Calculated properties

At the rev-vdW-DF2 level, ordered Si0.5Ge0.5(11-20) (P3m1) (H-terminated 4.0 Å slab) (remark: doubtful: it includes the strain energy of another functional's geometry) shows an E_surf with the bulk solid and H2 molecules as reference states of 0.343 J/m^2.
At the PW91 level, Si2CGe(11-20) (R3m) (slab thickness = 5.3 Å) shows a D(E) averaged from about 0.2 eV below to about 0.2 eV above EF of 0.492 states/eV per atom.
According to PBEsol, β-tritin tetranitride(0001) (slab thickness = 6.9 Å) has an electron affinity of 5.06 eV.
According to LDA, plumbous oxide (Pmn21) (remark: doubtful) has an effective mass of electrons of 0.26 m0.
At the r2SCAN level, O3-sodium cobalt oxide(11-20) (R-3m) (slab thickness = 8.7 Å) shows an ionization potential (IP) of 3.65 eV.
According to HSE06, a sheet of GeSb2Te4 (R3m) (1 layer) (remark: doubtful) has an electron affinity of 4.12 eV.
According to MEAM (force field), PtCu2 (P21/m) has an average volume per atom of 13.1 Å³ per atom.
At the B3LYP level, the point defect P(O) (site 2 of 7) in ScInSiGeO7 (P1) (substituted fraction x = 1/21) shows a calculated largest energy gap near the Fermi level of 2.435 eV, a calculated HOMO-LUMO energy gap ΔEHL of 2.435 eV, a cell spin magnetic moment of 1 μ_B and a maximum site-projected spin moment of 0.359 μ_B.
According to AM05, the point defect Ag(Mg) in rutile magnesium difluoride ((001)-oriented, in-plane biaxial strain of +1.5%, 1 of 8 sites doped) has a substitutional energy of 7.91 eV.
According to PBE, HfVSi4(010) (Amm2) (slab thickness = 8.9 Å) has an electron work function of 4.45 eV.
At the HSE06 level, beta-gallium sesquioxide (C2/m) shows a calculated Eg (direct) of 4.452 eV. Experimentally, it has a smallest direct gap of 4.76 eV (β, monoclinic).
At the LDA level, a two-dimensional crystal of SnPbGe6S3Se5 (remark: doubtful) shows an electron affinity of 3.77 eV.
According to MACE-MPA-0+D3(BJ) (machine-learned potential), InAlO3(11-20) (R3c) (slab thickness = 5.2 Å) has a γ_surf of 1.46 J/m^2.
At the PBE+D3(BJ) level, TiSn3Si4S16 (I-4m2) shows a volumetric mass density of 3.156 g/cc, a mean nearest-neighbour distance of 2.261 Å, a cell parameter a of 7.013 Å, a unit-cell parameter c of 22.02 Å, an average distance from Sn to its 4 nearest neighbors of 2.397 Å and an average distance from Ti to its 4 nearest neighbors of 2.259 Å.
At the PBE level, ordered InBr0.5I0.5(010) (Amm2) (slab thickness = 11.6 Å) shows an ionization potential (IP) of 4.89 eV.
According to r²SCAN+D3(BJ), yttrium monochloride (R-3m) has an average volume per atom of 28.0 Å³ per atom.
According to r²SCAN+D3(BJ)-ATM, HfZrTi2Si8 (Cm) has a D(E) averaged from about 0.4 eV below to about 0.4 eV above EF of 0.253 states/eV per atom.
According to PBEsol, FeAlF5 (Immm) has an enthalpy of formation of -2.80 eV atom⁻¹.
According to PBEsol, NbBSi2 (R3m) has a calculated band gap of 0.00 eV.
According to PBE, a two-dimensional crystal of tungsten(IV) oxide (R3m) (2L) has a calculated Eg (direct) of 1.721 eV.
At the PBE level, a neutral O vacancy (site 1 of 6) in Hf3ZrO8 (Amm2) (24-atom cell, from the pure elements) shows a formation energy E_f of 5.90 eV.
According to HSE06, the neutral point defect V(W) in W2MoCrN4 (P-3m1) (calculated in a cell of 32 atoms) (remark: doubtful: the cells may be in different spin or electronic states, so their differences needn't come from the stated change) has a cell spin magnetic moment of 11.83 μ_B.
According to r2SCAN, cubic perovskite strontium ferrate(IV) has an average volume per atom of 11.3 Å³ per atom.
According to GLLB-SC, a two-dimensional crystal of W3S4Se2 (Cm) (layer count 1) has a calculated band gap of 2.48 eV.